Simulation summary

Task: estimate the r2SCAN+rVV10 result for Au2P2S6 (C2/m).
Answer: elastic constant (C46) -1.4 GPa

Task: estimate the r2SCAN meta-GGA result for Na$_{2}$InF$_{5}$ (Cmcm).
Answer: volume 16.1 Å³ per atom

Q: What does r2SCAN+rVV10 give for Y$_{4}$SbAs$_{2}$Te (P2/m)?
A: The field gradient Vzz (Sb) is -0.88 ×10²¹ V/m², the field gradient's asymmetry (Sb) is 1, the quadrupole coupling size (Sb) is 11.5 MHz, the highest NQR line (Sb) is 3.05 MHz, the field gradient Vzz (Te) is 2.96 ×10²¹ V/m² and the field gradient's asymmetry (Te) is 0.88.

Task: estimate the r2SCAN meta-GGA result for skutterudite iridium triphosphide (Im$\bar{3}$).
Answer: bulk over shear modulus 1.44, longitudinal sound speed 6.97 km/s, transverse sound speed 4.19 km/s, mean sound speed 4.63 km/s, Debye temperature 544 K and minimum lattice thermal conductivity 1.3 W/(m K)

Q: What does HSE06 hybrid DFT give for K$_{2}$BaCdP$_{2}$ (Pmc2$_{1}$)?
A: The calculated band gap is 1.08 eV.

Task: estimate the r2SCAN+rVV10 result for KTlAl$_{2}$Br$_{8}$ (R$\bar{3}$).
Answer: mean Bader charge (K) 0.87 e, mean Bader charge (Tl) 0.78 e, mean Bader charge (Al) 2.36 e and mean Bader charge (Br) -0.80 e

Q: What does HSE06 hybrid DFT give for RbUS$_{4}$ (C2/c)?
A: The calculated band gap is 1.77 eV.

Task: estimate the r2SCAN meta-GGA result for Ba2PbCeO6 (R-3).
Answer: mean Bader charge (Ba) 1.59 e, mean Bader charge (Pb) 2.10 e, mean Bader charge (Ce) 2.31 e and mean Bader charge (O) -1.27 e

Q: What does r2SCAN meta-GGA give for Zr$_{2}$VAl (P4/mmm)?
A: The interband ε2 (3 eV) is 22 and the interband ε2 (5 eV) is 7.8.

Q: What does r2SCAN meta-GGA give for NbNiIn (F-43m)?
A: The volume is 17.6 Å³ per atom.

Q: What does r2SCAN meta-GGA give for CuInZrS$_{3}$ (P2$_{1}$/m)?
A: The bulk modulus is 41 GPa.

Q: What does r2SCAN meta-GGA give for Ni$_{7}$Si$_{2}$Sb (I4/mmm)?
A: The electrons per atom (filled shells, Ni 3d) is 8.9, the band centre from the Fermi level (filled shells, Ni 3d) is -2.21 eV, the electrons per atom (filled shells, Si 3p) is 3.2, the band centre from the Fermi level (filled shells, Si 3p) is -4.45 eV, the electrons per atom (filled shells, Sb 5s) is 1.6 and the band centre from the Fermi level (filled shells, Sb 5s) is -11.09 eV.

Q: What does r2SCAN meta-GGA give for Mg$_{3}$Hg (P6$_{3}$/mmc)?
A: The density is 5.25 g/cm³.

Q: What does r2SCAN+rVV10 give for Ta2NbTe4Se2 (P3m1)?
A: The volume is 26.6 Å³ per atom.

Task: estimate the r2SCAN+rVV10 result for Tl$_{2}$PuS$_{3}$ (P2$_{1}$/m).
Answer: hole mass (along b) 0.92 m_e, hole mass (at 10° from [10−1]) 1.3 m_e and hole mass (at 25° from the normal to the bc plane) 3.4 m_e

Task: estimate the r2SCAN meta-GGA result for HfZr$_{2}$Ni$_{2}$Pd$_{2}$As$_{4}$ (Pm).
Answer: mean Bader charge (Hf) 1.70 e, mean Bader charge (Zr) 1.66 e, mean Bader charge (Ni) -0.21 e, mean Bader charge (Pd) -0.49 e and mean Bader charge (As) -0.91 e

Task: estimate the r2SCAN meta-GGA result for VFe$_{4}$Co (P4/mmm).
Answer: interband ε2 (0.5 eV) 70, interband ε2 (0.75 eV) 60, interband ε2 (1 eV) 39, interband ε2 (1.25 eV) 28, interband ε2 (1.5 eV) 24 and interband ε2 (2 eV) 23

Q: What does r2SCAN meta-GGA give for Ta$_{3}$W (Cm)?
A: The resistivity times mean free path along worst axis is 6.15 ×10⁻¹⁶ Ω m².

Task: estimate the HSE06 hybrid DFT result for Mn$_{3}$Fe(PO$_{4}$)$_{4}$ (Pm).
Answer: calculated least direct gap 2.78 eV

Q: What does r2SCAN meta-GGA give for cubic Laves phase HfW$_{2}$?
A: The field gradient Vzz (Hf) is 0.00 ×10²¹ V/m², the field gradient Vzz (W) is -12.2 ×10²¹ V/m² and the field gradient's asymmetry (W) is 0.00.

Q: What does r2SCAN meta-GGA give for MnNiIr$_{2}$ (I$\bar{4}$m2)?
A: The mean Bader basin volume (Mn) is 9.2 Å³, the mean Bader basin volume (Ni) is 10.3 Å³ and the mean Bader basin volume (Ir) is 16.3 Å³.

Q: What does r2SCAN meta-GGA give for Na$_{3}$PaHf$_{2}$Se$_{6}$ (C2/m)?
A: The energy of formation is -1.46 eV per atom.

Task: estimate the r2SCAN+U+rVV10 result for RbTiI$_{3}$ (C2/m).
Answer: mean electron mass 33.00 electron masses

Q: What does HSE06 hybrid DFT give for NiSeS (P2$_{1}$3)?
A: The calculated band gap is 1.93 eV.

Q: What does r2SCAN meta-GGA give for CaPt$_{2}$Si$_{2}$ (P4/nmm)?
A: The width of hyperbolic range is 0.16 eV and the mean interband ε2 from 800 to 2500 nm is 42.

Q: What does r2SCAN meta-GGA give for YZnPO (P4/nmm)?
A: The hole mass (in the ab plane) is 0.34 m_e and the hole mass (along c) is 2.1 m_e.

Q: What does HSE06 hybrid DFT give for Li$_{6}$NiFe(CO$_{3}$)$_{2}$(PO$_{4}$)$_{2}$ (Pm)?
A: The sizes of the largest moments within atomic spheres (Fe) is 3.42 μB and the sizes of the largest moments within atomic spheres (Ni) is 1.72 μB.

Q: What does r2SCAN meta-GGA give for Ca$_{2}$ScS$_{3}$ (P$\bar{3}$m1)?
A: The energy of formation is -2.31 eV per atom.

Q: What does r2SCAN meta-GGA give for Sc$_{6}$Co$_{5}$Al$_{7}$ (P6$_{3}$/mcm)?
A: The volume is 15.6 Å³ per atom.

Q: What does r2SCAN meta-GGA give for Sc4RuIr2 (R-3m)?
A: The reflectance (450 nm) is 40 %, the reflectance (550 nm) is 44 %, the reflectance (633 nm) is 48 % and the reflectance (650 nm) is 51 %.

Q: What does r2SCAN meta-GGA give for CaLaNi$_{6}$Pd$_{2}$B$_{2}$ (P6/mmm)?
A: The plasma frequency is 3.68 eV, the rms Fermi velocity is 4.56 ×10⁵ m/s, the resistivity times mean free path is 17.5 ×10⁻¹⁶ Ω m², the lowest plasma frequency is 3.20 eV, the highest plasma frequency is 4.50 eV and the resistivity times mean free path along best axis is 12.8 ×10⁻¹⁶ Ω m².

Task: estimate the r2SCAN+U result for Li$_{3}$CrO$_{4}$ (lithium chromate(V)) (Pc).
Answer: other spins edge below the valence band top 2.38 eV and other spins edge above the conduction band bottom 0.90 eV